DFT results

Sc<sub>2</sub>TaRu<sub>3</sub> [Cmmm] / r2SCAN / mean interband ε2 from 800 to 2500 nm: 14
Pb(SCN)Cl [Pnma] / r2SCAN shifted to the HSE06 gap / refractive index at 589 nm (along a): 2.62 / refractive index at 589 nm (along b): 2.13 / refractive index at 589 nm (along c): 2.25
Hf8C2N3 [C2/m] / r2SCAN / states at the Fermi level: 0.37 per eV per atom
PtSn2Bi2Se2 [C2/m] / r2SCAN+rVV10 / elastic constant (C44): 22.8 GPa / elastic constant (C55): 11.1 GPa / elastic constant (C66): 13.3 GPa / elastic constant (C15): 9.8 GPa / elastic constant (C25): -5.1 GPa / elastic constant (C35): -0.4 GPa
Pd<sub>2</sub>Cu<sub>9</sub>Au [P4/mmm] / r2SCAN / mean interband ε2 from 800 to 2500 nm: 34
BaCa2CuF8 [P-1] / r2SCAN / energy above hull: 87 meV/atom / cohesive energy: 4.98 eV/atom / density: 4.01 g/cm³
Mn<sub>2</sub>TiO<sub>6</sub> [C2/m] / r2SCAN+U+rVV10 / hole density of states mass: 10 m_e / effective density of valence states at 300 K: 7.9e+20 per cm³ / distance to the next valence band of its spin: 0.01 eV
TiRhPt<sub>2</sub> [P4/mmm] / r2SCAN / elastic constant (C11): 398 GPa / elastic constant (C12): 196 GPa / elastic constant (C13): 192 GPa / elastic constant (C33): 392 GPa / elastic constant (C44): 161 GPa / elastic constant (C66): 166 GPa
Nb12Au3Al [Pmmm] / r2SCAN / states at the Fermi level: 1.39 per eV per atom
As<sub>2</sub>Te<sub>2</sub>Se [R-3m] / r2SCAN+rVV10 / computed least direct gap with spin-orbit coupling: 0.45 eV
C<sub>12</sub>H<sub>20</sub>N<sub>2</sub>O<sub>2</sub>S [P2<sub>1</sub>] / r2SCAN+rVV10 / field gradient Vzz (S): 18.7 ×10²¹ V/m² / field gradient's asymmetry (S): 0.13 / quadrupole coupling size (S): 31.4 MHz / highest NQR line (S): 15.7 MHz
CuMnSn2Se5 [Cmc21] / HSE06 / computed band gap: 0.0 eV
rubidium barium phosphate [Pnma] / r2SCAN / mean electron effective mass: 0.49 electron masses
KPuSnS<sub>3</sub> [P2<sub>1</sub>/m] / r2SCAN+rVV10 shifted to the HSE06 gap / refractive index at 589 nm (at 29° from a): 2.34 / refractive index at 589 nm (along b): 2.69 / refractive index at 589 nm (at 46° from c): 2.84
Ca2Ni4GeP3 [P-4m2] / r2SCAN / elastic constant (C11): 196 GPa / elastic constant (C12): 67.5 GPa / elastic constant (C13): 98.6 GPa / elastic constant (C33): 199 GPa / elastic constant (C44): 71.1 GPa / elastic constant (C66): 47.3 GPa
weberite-type Pr<sub>3</sub>NbO<sub>7</sub> / r2SCAN / field gradient Vzz (Nb): 5.94 ×10²¹ V/m² / field gradient's asymmetry (Nb): 0.49 / quadrupole coupling size (Nb): 46.0 MHz / highest NQR line (Nb): 7.51 MHz
CaSbF<sub>5</sub> [Cc] / r2SCAN / electrons per atom (filled shells, Sb 5s): 1.7 / band centre from the valence band top (filled shells, Sb 5s): -4.95 eV / electrons per atom (filled shells, Sb 5p): 1.1 / band centre from the valence band top (filled shells, Sb 5p): -3.96 eV / electrons per atom (filled shells, F 2p): 5.7 / band centre from the valence band top (filled shells, F 2p): -3.33 eV
MgNi<sub>2</sub>IrC [P4/mmm] / r2SCAN / sizes of spin moments (with spin-orbit coupling, Ni): 0.32 μB
C<sub>24</sub>H<sub>40</sub>O<sub>2</sub> [P-1] / r2SCAN+rVV10 / energy above hull: 135 meV/atom / cohesive energy: 4.44 eV/atom / density: 1.19 g/cm³
Ti3SIBr6 [P3m1] / r2SCAN+U+rVV10 / site moments (Ti): 0.85 μB / site moments (S): -0.03 μB
Nb<sub>5</sub>S<sub>2</sub> [C2/c] / r2SCAN / nearest neighbours (Nb–S): 2.43 Å
Ba2CoSbO6 [I4/mmm] / r2SCAN+U / sizes of spin moments (with spin-orbit coupling, Co): 2.93 μB
PbMgCdCl<sub>6</sub> [P-31c] / r2SCAN with spin–orbit coupling / valence spin splitting: 0.00 meV / valence spin splitting coefficient α: 0.00 eV Å / conduction spin splitting: 0.00 meV / conduction spin splitting coefficient α: 0.00 eV Å
TlV<sub>2</sub>SbO<sub>8</sub> [Pnma] / HSE06 / computed band gap: 4.2 eV
SrAu4As2 [P42/mnm] / r2SCAN / mean Bader basin volume (Sr): 18.5 Å³ / mean Bader basin volume (Au): 21.7 Å³ / mean Bader basin volume (As): 19.9 Å³
SrAu<sub>5</sub>In<sub>2</sub> [Immm] / r2SCAN / width of hyperbolic range: 0.00 eV / mean interband ε2 from 800 to 2500 nm: 44
TlUBr<sub>4</sub> [C2/c] / r2SCAN+U / net magnetic moment: 0.5 μB per atom
RbVO<sub>2</sub>(SO<sub>4</sub>)·3H<sub>2</sub>O [P2<sub>1</sub>] / r2SCAN / mean Bader charge (Rb): 0.91 e / mean Bader charge (V): 2.30 e / mean Bader charge (H): 0.63 e / mean Bader charge (S): 4.08 e / mean Bader charge (O): -1.23 e
TiTa<sub>2</sub>Si<sub>2</sub> [P4/mbm] / r2SCAN / states at the Fermi level: 0.23 per eV per atom
Sc<sub>8</sub>Al [I4/mmm] / r2SCAN / field gradient Vzz (Al): -0.93 ×10²¹ V/m² / field gradient's asymmetry (Al): 0.00 / quadrupole coupling size (Al): 3.29 MHz / highest NQR line (Al): 0.987 MHz
RhSbS [Pca2<sub>1</sub>] / r2SCAN / computed band gap: 1.1 eV
CoRh [P-6m2] / r2SCAN / nearest neighbours (Co–Rh): 2.58 Å